First-principles data

At the DFT (PBEsol) level, Ni2Pd2Sn3 in Amm2 shows a Θ_D (elastic) of 232.7 K. At the EAM (force field) level, Pd2Co3Ni2 in R3m shows an average volume per atom of 12 Å³ per atom. At the DFT-LDA level, CsScTe2 in P63/mmc shows a formation energy per atom of -1.4 eV atom⁻¹. At the vdW-DF3-opt2 level, Mg₂AgAlTe₄ in I4̄2m, #121 shows an average volume per atom of 32 Å³ per atom. According to SevenNet-0 (machine-learned potential), Ni₂Mo in P6₃/mmc, #194 has a bulk modulus K of 241 GPa. According to TASK, InBi in P4/mmm, #123 (at 4 gigapascals) (remark: doubtful) has a Fermi velocity averaged over the Fermi surface of 9.983 10⁵ m/s. According to r²SCAN+D3(BJ), C₁₀H₆Cl₂N₂S₂ in P1̄, #2 (at 4 gigapascals) has a longest N bond length in the first coordination shell of 1.371 Å and a volume strain ε_V of -15.76 %. According to PBEsol+DMFT, FeNiSn in F4̄3m, #216 has a largest screened d-shell local moment in the paramagnetic phase of 2.429 μB and a max. d-shell μ_inst of 2.677 μB.